Computed values

With r2SCAN+rVV10, we obtain for PtAuBi6 (R-3) a spectral extent of optical hyperbolicity of 0.00 eV and an average interband dielectric loss factor ε″ over the 800–2500 nm band of 76.
With r2SCAN, we obtain for HfZr3C2Se2 (P3m1) a spectral extent of optical hyperbolicity of 0.00 eV and an average interband dielectric loss factor ε″ over the 800–2500 nm band of 31.
Calculations on Y2Pd2Sn (C2/c) with r2SCAN yield a spectral extent of optical hyperbolicity of 0.00 eV and an average interband dielectric loss factor ε″ over the 800–2500 nm band of 40.
With r2SCAN, we obtain for Au₂Cu₄Sr₃ (#12) a spectral extent of optical hyperbolicity of 0.00 eV and an average interband dielectric loss factor ε″ over the 800–2500 nm band of 17.
Calculations on Fe₂PtW (#123) with r2SCAN yield a spectral extent of optical hyperbolicity of 0.00 eV and an average interband dielectric loss factor ε″ over the 800–2500 nm band of 62.
Calculations on MgZn2Al (P4/mmm) with r2SCAN yield a spectral extent of optical hyperbolicity of 0.00 eV and an average interband dielectric loss factor ε″ over the 800–2500 nm band of 44.
With r2SCAN, we obtain for YbPt3Ga2 (P6/mmm) a spectral extent of optical hyperbolicity of 0.00 eV and an average interband dielectric loss factor ε″ over the 800–2500 nm band of 47.
Calculations on ScTaAl (P4/nmm) with r2SCAN yield a spectral extent of optical hyperbolicity of 0.00 eV and an average interband dielectric loss factor ε″ over the 800–2500 nm band of 35.
With r2SCAN, we obtain for Pt2Zn (I4/mmm) a spectral extent of optical hyperbolicity of 0.00 eV and an average interband dielectric loss factor ε″ over the 800–2500 nm band of 23.
Calculations on Ga₃PtSr₂Zn₄ (#115) with r2SCAN yield a spectral extent of optical hyperbolicity of 0.00 eV and an average interband dielectric loss factor ε″ over the 800–2500 nm band of 39.
With r2SCAN, we obtain for AlMgSc₂ (#123) a spectral extent of optical hyperbolicity of 0.00 eV and an average interband dielectric loss factor ε″ over the 800–2500 nm band of 17.
With r2SCAN, we obtain for Al₂Sc₂Zn (#127) a spectral extent of optical hyperbolicity of 0.00 eV and an average interband dielectric loss factor ε″ over the 800–2500 nm band of 34.